DFT results

- TiN(111), with a full layer of O in the places of the next N, and H on one O in three, carrying the product of O-H* + Mo(NMe2)4 → O-Mo(NMe2)3* + HNMe2, reaction Mo(NMe2)3* + H2 → MoH(NMe2)2* + HNMe2, 0.93 nm² cell, gas at 10 Pa: transition-state theory on optB88-vdW//r2SCAN+rVV10 (remark: not checked against measurements; the precursor's own reaction is doubtful) log10 of the site-normalized net reaction rate in s⁻¹ at 150 °C, with competing channels neglected -16.7, log10 of the site-normalized net reaction rate in s⁻¹ at 250 °C, with competing channels neglected -12.9, log10 of the site-normalized net reaction rate in s⁻¹ at 350 °C, with competing channels neglected -10.4, log10 of the site-normalized net reaction rate in s⁻¹ at 450 °C, with competing channels neglected -8.5
- methylated amorphous SiO2 (a model of SiOCH), with 2.8 Si-CH3 and 1.4 OH per nm², reaction O-H* + AlH3(NMe3) → O-AlH2(NMe3)* + H2 (AlH3(NMe3) = trihydrido(trimethylamine)aluminium) at a full inhibitor layer of (dimethylamino)trimethylsilane (bound by SiMe3(NMe2) + H* → SiC3H9* + C2H7N; 0.7 per nm²), 1.45 nm² cell: r2SCAN+rVV10 (remark: one patch of a glass that a learned potential made; the slab may have a lower form) QTAIM charge of the reacting O atom at the transition state -1.56 e, QTAIM charge of the reacting Al atom at the transition state 2.39 e
- Cu (111), bare, reaction Hf(NMe2)4 → C8H23HfN4* + H* (by C-H scission; Hf(NMe2)4 = tetrakis(dimethylamido)hafnium) at a full inhibitor layer of octylphosphonic acid (bound by OctPO3H2 → PC8H18O3* + ½ H2; 5.4 per nm²), less one molecule per cell,, 1.48 nm² slab cell, gas phase at 10 Pa: transition-state theory on r2SCAN+rVV10 (remark: not checked against measurements; from a constrained structure, not a true saddle; the final products' energy is unknown; the inhibitors move aside, over an unknown barrier; the reference layer relaxed to a lower form; with estimated vibrations) log10 of the site-normalized net reaction rate in s⁻¹ at 150 °C, with competing channels neglected -54.4, log10 of the site-normalized net reaction rate in s⁻¹ at 250 °C, with competing channels neglected -45.0, log10 of the site-normalized net reaction rate in s⁻¹ at 350 °C, with competing channels neglected -38.6
- 0.25 ML O(hcp)/Ru(0001) in the (2×2) phase, reaction Hf(MeCp)2Me(OMe) → Hf(MeCp)2(OMe)* + Me* (Hf(MeCp)2Me(OMe) = methoxo(methyl)bis(methylcyclopentadienyl)hafnium), 1.01 nm² slab cell, gas phase at 10 Pa: transition-state theory on r2SCAN+rVV10 (remark: this method missed its lab check on sticking probabilities; a lower path may exist; crowded by its periodic images) k_B T² d ln k/dT for the reaction from the adsorbed state at 250 °C 0.18 eV, log₁₀ of the Arrhenius prefactor for the surface reaction starting from the adsorbed state, in s⁻¹, at 250 °C 13.4, log k (base 10, k in s⁻¹) for the surface reaction from the adsorbed state at 250 °C 11.7, log10 of the backward rate constant (s⁻¹) at 250 °C 1.3, log10(r_fwd / s⁻¹) per site at 250 °C, reverse reaction neglected 4.1
- amorphous Al2O3 with 7.2 F per nm², tetrakis(tert-butoxo)hafnium adsorbed, 2.22 nm² cell, gas at 10 Pa: transition-state theory on ωB97M-V//r2SCAN+rVV10 (remark: not checked against measurements; includes a rearrangement of the surface; one patch of a glass that a learned potential made; the slab has a lower form) log10(equilibrium coverage) of the molecularly adsorbed species at 250 °C, as a fraction of sites and with reactions neglected 0.0
- amorphous HfO2 with 6.7 OH per nm², carrying the product of O-H* + Ru(PhEt)(Et-chd) → O-Ru(PhEt)(Et-chd·H)*, reaction Ru(PhEt)(Et-chd·H)* + H2 → RuH(PhEt)* + Et-chd·H2, 1.19 nm² cell, gas at 10 Pa: transition-state theory on ωB97M-V//r2SCAN+rVV10 (remark: not checked against measurements; a lower path may exist; one patch of a glass that a learned potential made; the precursor's own reaction is doubtful; the saddle may be that of another motion) log10 of the site-normalized net reaction rate in s⁻¹ at 150 °C, with competing channels neglected -11.2, log10 of the site-normalized net reaction rate in s⁻¹ at 250 °C, with competing channels neglected -8.4, log10 of the site-normalized net reaction rate in s⁻¹ at 350 °C, with competing channels neglected -6.4, log10 of the site-normalized net reaction rate in s⁻¹ at 450 °C, with competing channels neglected -5.0
- Si₀.₅Ge₀.₅(100) surface with each dimer's Si bearing OH and its Ge bearing H, on alternate sides of the dimer row, reaction O-[C3H9Si]* + HfCl4 → O-HfCl3* + [C3H9Si]Cl at a full inhibitor layer of (dimethylamino)trimethylsilane (bound by SiMe3(NMe2) + H* → SiC3H9* + C2H7N; 3.3 per nm²), 1.22 nm² slab cell, gas phase at 10 Pa: transition-state theory on optB88-vdW//r2SCAN+rVV10 (remark: not checked against measurements; a higher saddle may lie on the way; one random arrangement of the alloy; with estimated vibrations) k_B T² d ln k/dT for the reaction from the adsorbed state at 250 °C 2.66 eV, log k (base 10, k in s⁻¹) for the surface reaction from the adsorbed state at 250 °C -13.4, log10 of the backward rate constant (s⁻¹) at 250 °C 8.0, log10 of the probability of reaction per gas-surface collision at 250 °C -26.4
- hydroxylated monoclinic ZrO2(-111), with 4.5 bridging OH per nm², carrying the product of O-H* + MoCp2H2 → O-MoH2(C5H5)* + CpH, reaction MoH2(C5H5)* + H2 → MoH3(C5H5)* + H* (with that H on an atom that held the fragment), 1.33 nm² slab cell, gas phase at 10 Pa: transition-state theory on rev-vdW-DF2//r2SCAN+rVV10 (remark: not checked against measurements; a higher saddle may lie on the way; an unconfirmed saddle; from a constrained structure, not a true saddle) k_B T² d ln k/dT for the reaction from the adsorbed state at 250 °C 0.66 eV, log k (base 10, k in s⁻¹) for the surface reaction from the adsorbed state at 250 °C 4.8, log10 of the backward rate constant (s⁻¹) at 250 °C 4.2, log10(r_fwd / s⁻¹) per site at 250 °C, reverse reaction neglected -3.4
- amorphous Si3N4 with 4.3 F and 4.3 NH per nm², bis(ethylbenzene)molybdenum adsorbed, 1.16 nm² cell, gas at 10 Pa: transition-state theory on r2SCAN+rVV10 (remark: not checked against measurements; a structure isn't fully relaxed; crowded by its periodic images; one patch of a glass that a learned potential made; the slab has a lower form) log10(equilibrium coverage) of the molecularly adsorbed species at 250 °C, as a fraction of sites and with reactions neglected -5.8
- bare W(110), reaction Hf(NMe2)4 → Hf(NMe2)3* + NMe2* (Hf(NMe2)4 = tetrakis(dimethylamido)hafnium) at a full inhibitor layer of CF3C2H4SH (bound by CF3C2H4SH → C3H4SF3* + ½ H2; 6.1 per nm²), 1.48 nm² cell, gas at 10 Pa: transition-state theory on r2SCAN+rVV10 (remark: not checked against measurements; a surface atom is drawn up, over an unknown barrier; from a constrained structure, not a true saddle; with estimated vibrations) log₁₀ of the Arrhenius prefactor for the surface reaction starting from the adsorbed state, in s⁻¹, at 250 °C 8.2, log k (base 10, k in s⁻¹) for the surface reaction from the adsorbed state at 250 °C -80.3
- hydroxylated wz-ZnO(0001) slab with a bridging OH surface density of 5.6 nm⁻², reaction [C6H6N]* + Hf(NMe2)4 → NMe2* + [C6H6N]Hf(NMe2)3 (Hf(NMe2)4 = tetrakis(dimethylamido)hafnium) at a full inhibitor layer of aniline (bound by aniline + OH* → C6H6N* + H2O; 4.9 per nm²), less one molecule per cell,, slab cell with a surface area of 1.44 nm²: r2SCAN+rVV10 (remark: not checked against measurements; a surface atom is drawn up, over an unknown barrier; other bonds change too; the polar slab has an unscreened field) overall reaction energy, separated reactants to separated products 3.17 eV
- amorphous MoO3 with 4.1 OH per nm² (a model of molybdenum's native oxide), bis(ethylbenzene)molybdenum adsorbed, 1.46 nm² cell: r2SCAN+rVV10 (remark: not checked against measurements; one patch of a glass that a learned potential made) energy change on adsorption of the intact molecule (negative if bound) -2.71 eV
- bare tetragonal W2N(001), of the β-Mo2N type, reaction Hf(NMe2)4 → C8H23HfN4* + H* (by C-H scission, on the surface's metal atoms; Hf(NMe2)4 = tetrakis(dimethylamido)hafnium), 1.46 nm² cell, gas at 10 Pa: transition-state theory on r2SCAN+rVV10 (remark: this method missed its lab check on sticking probabilities; the slab has a lower form) k_B T² d ln k/dT for the reaction from the adsorbed state at 250 °C 0.40 eV, log₁₀ of the Arrhenius prefactor for the surface reaction starting from the adsorbed state, in s⁻¹, at 250 °C 13.3, log k (base 10, k in s⁻¹) for the surface reaction from the adsorbed state at 250 °C 9.4, log10 of the probability of reaction per gas-surface collision at 250 °C 0.0
- Cu2O(100) with 5.6 bridging OH per nm² (a model of copper's native oxide), carrying the product of O-H* + CoCp2 → O-Co(C5H5)* + CpH, H2 adsorbed, 1.43 nm² cell: optB88-vdW//r2SCAN+rVV10 (remark: not checked against measurements; a bond of the adsorbed molecule is much longer than in the gas; the precursor's own reaction is doubtful) energy change on adsorption of the intact molecule (negative if bound) -0.25 eV
- Co (0001), bare, reaction C6H9* + H2O → hexyne + OH* at a full inhibitor layer of 3-hexyne (bound by hexyne → C6H9* + ½ H2; 3.4 per nm²), slab cell with a surface area of 1.47 nm²: r2SCAN+rVV10 (remark: this method missed its lab check on layers' densities and losses; a higher saddle may lie on the way) activation energy E_a referenced to the adsorbed state 0.83 eV, transition-state level, with the zero of energy at the separated reactants 0.59 eV
- wurtzite-type CoO(0001) surface with a bridging OH coverage of 5.7 nm⁻² (model of the native oxide of Co), tetrakis(dimethylamido)hafnium adsorbed on a full inhibitor layer of ethanol (bound by EtOH + OH* → C2H5O* + H2O; 5.7 per nm²), slab cell with a surface area of 1.40 nm²: transition-state theory on optB88-vdW//r2SCAN+rVV10 (remark: not checked against measurements; this method nearly closes the oxide's gap; with estimated vibrations) log10 of the molecular desorption rate constant in s⁻¹ at 150 °C 9.9, log10 of the molecular desorption rate constant in s⁻¹ at 250 °C 11.7, log10 of the molecular desorption rate constant in s⁻¹ at 350 °C 12.9